AgAsSe (space group Pnma), (100) facet by r²SCAN+rVV10 → surface energy σ 0.4 J/m2
La4NiSb5 (space group Pmm2) by r²SCAN+rVV10 → average volume per atom 31 Å^3/atom
thorium ditelluride (space group P-62m) by PBEsol → net magnetic moment μ 0.0 μ_B/atom
HfMnN$_2$ (space group Pna2$_1$) by r2SCAN → maximum local moment m$_{max}$ 3.80 Bohr magnetons, saturation magnetization 0.00 T, energy gain of the FM state over the most stable alternative spin configuration -180 meV per magnetic atom
Ru$_4$Mn$_3$Er$_2$B$_6$ (space group R-3m) by r2SCAN → average volume per atom 12 Å^3/atom
AlGaZnSe$_4$ (space group I-4) by r²SCAN+rVV10 → B$_0$ 48 GPa
MgCu$_2$GeSe$_4$ (space group Pc) by HSE06 → calculated smallest direct gap 1.36 eV
GaSi$_5$ (space group Cmce) by PET-MAD, harmonic, on a structure that the potential relaxed and DFT didn't → MLIP-predicted lowest ω$_{opt}$(Γ) (< 0 if imaginary) -33 cm^-1, ω$_{max}$(Γ) (MLIP, no LO-TO splitting) 512 cm^-1, lowest phonon frequency at cell-doubling wavevectors from a machine-learning potential (negative if imaginary) -34 cm^-1, frequency of the most unstable phonon mode with a machine-learned interatomic potential (negative, or 0 if all modes are stable) -34 cm^-1, maximum phonon frequency (machine-learning potential) 512 cm^-1
Sb$_2$B$_9$N$_9$HBr$_3$ (space group C2), (001) facet by r²SCAN+rVV10 → surface energy σ 0.1 J/m2
AcCoNi4 (space group Cmmm) by PBEsol → mass per unit volume 10.08 g/cm3, signed distance to the hull of all other phases (positive above) 44 meV per atom, DOS at E$_F$ 1.25 per eV per atom
SiB2P4 (space group I-4) by r²SCAN+rVV10 → average volume per atom 15 Å^3/atom
MnTe2 (space group Pnnm) by r2SCAN → mass per unit volume 6.02 g/cm3, cohesive energy E$_c$ 2.97 eV/atom, DOS at E$_F$ 0.148 per eV per atom [measured: MnTe2 (Pa-3): density = 6.15 g/cm³ (from lattice constant)]
NiCo$_4$ (space group P2$_1$3) by r2SCAN → net magnetic moment μ 1.6 μ_B/atom
defect chalcopyrite zinc aluminum telluride by r²SCAN+rVV10 → shear modulus G 23 GPa, Young modulus 56 GPa
In$_2$NiCaO$_5$ (space group Pbam) by r²SCAN+U → energy gain of the FM state over the most stable alternative spin configuration -3 meV per magnetic atom
CaCSbF (space group P2$_1$/c) by r2SCAN → net magnetic moment μ 0.0 μ_B/atom
Mo$_2$TaN$_3$ (space group P-6m2) by r2SCAN → shear modulus G 247.7 GPa, Young modulus 605 GPa
Co$_8$Mn$_4$Ge$_3$P (space group Pm-3m) by r2SCAN → E$_{form}$ -0.2 eV/atom
Sn$_4$CrNb (space group F222) by PBEsol → shear modulus G 54 GPa, Young modulus 135 GPa
AlPd$_2$Li (space group I4/mmm) by r2SCAN → net magnetic moment μ 0.0 μ_B/atom
Au$_4$PCl (space group R-3m) by r²SCAN+rVV10 → average volume per atom 24 Å^3/atom
SnPo (space group Fm-3m), (100) facet by r²SCAN+rVV10 → surface energy σ 0.3 J/m2
Sc$_7$Si$_3$ (space group I4/mcm) by r2SCAN → net magnetic moment μ 0.0 μ_B/atom
germanium carbide (space group P2$_1$/m) by r²SCAN+rVV10 → E$_{form}$ 0.1 eV/atom
Sb$_4$Te$_3$ (space group R-3m) by G0W0@HSE06 with spin-orbit coupling → E$_{inv}$ (G0W0, negative for inverted bands) -1.02 eV, classification margin from one-shot GW 0.80 eV, lasting inversion energy from one-shot GW 0.00 eV
L10 iron palladium (space group P4/mmm), u: 2.1, j: 0.82, double counting: fixed, bands: r2scan, kelvin: 600 by r²SCAN+DMFT at 600 K with U = 2.1 eV, J = 0.82 eV and a fixed double counting → percentage of magnetic-ion-derived states at the poorer edge of the DMFT gap E$_g$, reported as 0 if E$_g$ is zero or set by a wide band 0.00 %
Sn2GeO6 (space group P-31m) by r²SCAN+rVV10 → calculated band gap E$_g$ 1.1 eV
RhCoGe (space group Pnma) by PBEsol → E$_{form}$ -0.3 eV/atom
NaMgScWO6 (space group R3) by r2SCAN → shear modulus G 83 GPa, Young modulus 209 GPa
Be$_3$(BO$_3$)(CO$_3$)(OH) (space group P1) by HSE06 → calculated band gap E$_g$ 7.4 eV
SnNi$_8$ (space group I4/mmm) by r2SCAN → B$_0$ 196 GPa
IrAsO5 (space group P21212) by r²SCAN+rVV10 → mass per unit volume 8.04 g/cm3, signed distance to the hull of all other phases (positive above) 61 meV per atom, cohesive energy E$_c$ 4.56 eV/atom, DOS at E$_F$ 0.23 per eV per atom